[DFT-PBE] hafnium niobium nitride Hf6NbN7 [#166], oxygen dopant on a nitrogen site (site 2 of 4), 14.3% O: unit cell dimension a = 3.201 Å, cell length c = 54.83 Å, mean distance between the dopant and its 6 nearest neighbours = 2.333 Å, per-atom volume change ΔV/V0 = 0.383 %